With linear response in r2SCAN, we obtain for Zr2AlN in P63/mmc a λep of 0.38. Calculations on Ru2Si2Y in I4/mmm with linear response in r2SCAN yield a λep of 0.29. Calculations on CaP2Pd4 in P42/mnm with linear response in r2SCAN yield a λep of 0.54. With linear response in r2SCAN, we obtain for CaTi2N3 in Immm a λep of 0.38. With linear response in PBEsol, we obtain for As3Sn4 in R-3m a λep of 0.44. With linear response in r2SCAN, we obtain for CaSmGa4 in F-43m a λep of 0.55. With linear response in r2SCAN, we obtain for Al3Pr2Pt4 in Cmce a λep of 0.58. Calculations on BeNi3Sc2 in P63/mmc with linear response in r2SCAN yield a λep of 0.34. With linear response in r2SCAN, we obtain for AlPdPr in P-62m a λep of 0.49. Calculations on Bi2ZnZr6 in P-62m with linear response in PBEsol yield a λep of 0.20. Calculations on Li5CuAl2 in R3m (spin-orbit: if heavy) with linear response in r2SCAN yield a λep of 0.53. With linear response in r2SCAN, we obtain for YB12 in Fm-3m a λep of 0.28. With linear response in PBEsol, we obtain for CSnTiV in P63mc a λep of 0.42. With linear response in r2SCAN, we obtain for CsCl-type LaIn in Pm-3m a λep of 0.25. With linear response in r2SCAN, we obtain for InRh3 in P63/mmc a λep of 0.27. Calculations on NdSi4Sr in I-4m2 with linear response in r2SCAN yield a λep of 0.54. Calculations on Cu2Ge2LiY in P-3m1 with linear response in r2SCAN yield a λep of 0.39. With linear response in r2SCAN, we obtain for NiPdSi2 in Pmc21 a λep of 0.31. Calculations on Er3Cu2Ga3 in Cmcm with linear response in r2SCAN yield a λep of 0.41. Calculations on NaS3Sc2 in C2/m (spin-orbit: if heavy) with linear response in r2SCAN yield a λep of 0.34. With linear response in r2SCAN, we obtain for La12Ni6Zn in Im-3 a λep of 1.11. With linear response in r2SCAN, we obtain for B2GaNb5 in I4/mcm a λep of 0.30. With linear response in r2SCAN, we obtain for ZrNi5B2 in Immm a λep of 0.21. With linear response in r2SCAN, we obtain for Ag2BaMg10 in Fmmm a λep of 0.37. Calculations on RuScTcZr in F-43m with linear response in PBEsol yield a λep of 0.57. With linear response in r2SCAN, we obtain for OScZr3 in Pm-3m a λep of 0.80. With linear response in r2SCAN, we obtain for RhSm4Tl in F-43m a λep of 0.50. With linear response in r2SCAN, we obtain for Cu5Zr in F-43m a λep of 0.47. Calculations on Ca3Al2Si2 in Immm with linear response in r2SCAN yield a λep of 0.25. With linear response in r2SCAN, we obtain for CGaMo2 MAX phase a λep of 0.86. With linear response in PBEsol, we obtain for CNZr2 in R-3m a λep of 0.44. With linear response in r2SCAN, we obtain for In6LaY in P4/mmm a λep of 0.51.